Calculated properties

1. Ag2Cr3SeS5Te [P3]: r2SCAN (remark: doubtful: it includes the strain energy of another functional's geometry) energy of mixing from Ag2Cr3S6Te and Ag2Cr3Se6Te in the P-62m structure -3.239 meV/atom